Task: estimate the r2SCAN+rVV10 result for the (101̄0) In₂ZnMg₆ surface [P6̄2m, hexagonal] (7.0 Å film).
Answer: work function φ 4.01 eV